Calculated properties

Within DFT-LDA, magnesium-site antimony in antifluorite Mg2Ge (Fm-3m, #225) (1 of 32 replaced) is found to have an energy of substitution of 2.09 eV. Within DFT-LDA, a neutral vacant yttrium site in YNiGa intermetallic (Pnma, #62) (periodic cell with 24 atoms) is found to have a density of electronic states g(E) within roughly 0.4 eV on either side of the Fermi level of 0.692 states/eV per atom. Within GGA-PBEsol, Ca5MnSe6 (calcium manganese selenide) (C2/m, #12) is found to have a largest local spin magnetic moment μ_spin of 4.465 μB. Hafnium-site indium in BaHfN2 (barium hafnium nitride) (P4/nmm, #129) (1 of 8 replaced) was studied in r2SCAN+rVV10 (remark: doubtful: the moment doesn't fit the electron count, so bands are partly filled on this k-mesh), where its net μ_spin per cell equals 0.704 μB and its largest local spin magnetic moment μ_spin equals 0.204 μB. The (100) surface of Mn3Ga2Al (Cmmm) (7.6 Å film) was studied in r²SCAN, where its γ_surf equals 1.41 J/m2. The (010) surface of ZrTiMo2C4 (C2/m) (4.6 Å film) was studied in r²SCAN, where its electron work function equals 3.94 eV. Within r2SCAN+D3(BJ)-ATM, the (010) surface of SnPtO4 (Cmmm) (13.2 Å film) is found to have a γ_surf of 1.43 J/m2. Within GGA-PBEsol, the half-Heusler LuPtSb (110) surface (9.1 Å slab) (remark: doubtful) is found to have an electron work function of 3.75 eV. the Pb3SeTe2 (010) surface (Pmmn, #59) (12.7 Å slab) was studied in SG4 (remark: doubtful: it includes the strain energy of another functional's geometry), where its γ_surf equals 0.17 J/m2. Zinc-site copper (site 3 of 3) in Ba2PdZn4Ge3 (barium palladium zinc germanide) (C222, #21) (1 of 12 replaced) was studied in r²SCAN, where its cell parameter a equals 6.307 Å, its lattice constant b equals 6.346 Å, its lattice constant c equals 10.58 Å, its average bond length at the dopant site (5 nearest neighbors) equals 2.520 Å and its relative change in volume per atom equals -0.495 %. Within DD-r2SCANH, a neutral vacant germanium site in Li2ZnGeO4 (Pmn21, #31) (periodic cell with 32 atoms) is found to have a calculated HOMO-LUMO gap of 4.803 eV, a net μ_spin per cell of 4 μB and a largest local spin magnetic moment μ_spin of 0.838 μB. Ga2AlB3As6 (P1) was studied in DFT-LDA, where its calculated largest gap near E_F equals 0.429 eV and its calculated HOMO-LUMO gap equals 0.429 eV. Within PBEsol+DMFT, NaCuMnSe2 (sodium copper manganese selenide) (Cm, #8) is found to have a maximum PM-phase persistent d-shell moment of 4.747 μB and a largest unscreened (instantaneous) d-shell local moment of 4.774 μB. ordered Cd0.75Zn0.25Te (Pmc21, #26) was studied in PET-OMAD-S (machine-learned potential) (remark: without LO-TO splitting), where its ω_max(Γ) equals 185 1/cm. Within DFT-LDA, the (001) surface of Ti2Ga (Cmcm) (11.3 Å film) is found to have a density of electronic states g(E) within roughly 0.2 eV on either side of the Fermi level of 1.401 states/eV per atom. HfPt6Ga intermetallic (P4/mmm, #123) was studied in HISS, where its average volume per atom equals 15.3 Å^3/atom. The (100) face of AgCd2AlSe4 (silver cadmium aluminum selenide) (I-42m, #121) (6.0 Å slab) was studied in DFT-LDA (remark: doubtful: it includes the strain energy of another functional's geometry), where its γ_surf equals 0.66 J/m2. The (001) surface of Cu4ZrS4 (I-42m) (16.0 Å film) was studied in MS0 (remark: doubtful: it includes the strain energy of another functional's geometry), where its γ_surf equals 0.16 J/m2. Within r²SCAN, a neutral Ga vacancy (site 2 of 5) in Ga5N4P (R3m) (30-atom cell) is found to have a mean outward displacement of first-shell atoms from the defect site of 0.264 Å and a maximum host-atom displacement of 0.295 Å. MgWO4 (magnesium tungsten oxide) (C2/c, #15) was studied in PET-OMat-S+D3(BJ) (machine-learned potential), where its G_VRH equals 42.34 GPa, its aggregate Young's modulus Y (VRH) equals 101.6 GPa and its ν_H equals 0.200. Within GGA-PBEsol, Ru2PN3 (Pm) is found to have a ΔE_f of 0.08 eV per atom. Within DFT-LDA, the SC16 GaAs (001) surface (3.5 Å slab) is found to have an E_vac − E_VBM of 5.69 eV. As measured, GaAs (F-43m) has an ionisation energy of 5.68 eV ((001) face, 4x6 reconstruction, work function plus Fermi level position). The (010) face of La6CuSe5 (lanthanum copper selenide) (C2/m, #12) (6.4 Å slab) was studied in GGA-PBEsol, where its density of electronic states g(E) within roughly 0.2 eV on either side of the Fermi level equals 1.077 states/eV per atom. The (0001) surface of YZr3 (P63/mmc) (5.2 Å film) was studied in r²SCAN, where its density of electronic states g(E) within roughly 0.2 eV on either side of the Fermi level equals 1.667 states/eV per atom.